Calculated properties

r²SCAN predicts that the (100) surface of Au3AgIn5 (I-4m2) (6.9 Å film) has a mean distance to the nearest neighbour of 2.788 Å, a distance between the film's outermost nuclei of 5.478 Å and a shortest distance between two atoms of 2.725 Å.
r²SCAN gives the (001) Cu2AgAu2Pd2 surface (C2/m, no. 12) (17.7 Å thick film) a mean distance to the nearest neighbour of 2.634 Å, a distance between the film's outermost nuclei of 16.58 Å and a shortest distance between two atoms of 2.550 Å.